PBEsol gives BaSiClF5 (I4mm) a theoretical bandgap energy of 5.57 eV.

SevenNet-l3i5 (machine-learned potential) gives Ni2SnIn (P4/mmm) a G_VRH of 7.28 GPa, a Hill-averaged Young's modulus of 21.33 GPa, a stiffness matrix element C11 of 115.9 GPa, a stiffness matrix element C12 of 88.09 GPa, a stiffness matrix element C13 of 101.6 GPa and a stiffness matrix element C33 of 115.6 GPa.

MACE-MPA-0 (machine-learned potential) predicts that MnZnSe2 (manganese zinc selenide) (R-3m) (remark: not the ground state) has a lowest zone-center optical phonon frequency (negative if imaginary) of 60.77 cm^-1.

MS0 predicts that RbTlSe (rubidium thallium selenide) (R3m) has a reciprocal of the direction-averaged inverse hole effective mass of 0.979 m_0.

PBE0 gives Sc2AlN3 (I4/mmm) (-1% biaxial strain in the (001) plane) a theoretical bandgap energy of 2.03 eV.

HSE06 predicts that K2CdThTe3S (Pm) (remark: doubtful: it includes the strain energy of another functional's geometry) has an alloy formation enthalpy from the P2/m parent compounds K2CdThTe4 and K2CdThS4 of 0.248 meV atom⁻¹.

PBEsol predicts that InGa2P3 (indium gallium phosphide) (I-4m2) (under biaxial strain of +2.4% in the (001) plane) has a total energy per atom referenced to zero strain of 8.592 meV atom⁻¹ and a mean in-plane stress σ∥ (positive = tensile) of 2.631 GPa.

Experimentally, unstrained Co2MnSn (L2_1, Fm-3m) has an ordered moment of 3.6 μB (for Mn). HSE06 gives Heusler Co2MnSn (-1.5% uniaxial strain parallel to [110]) a mean density of states in a window of roughly ±0.2 eV centred on EF of 0.586 states/eV per atom, a spin polarization around the Fermi energy of -61.46 % and a max. atomic spin moment ms of 4.083 μ_B.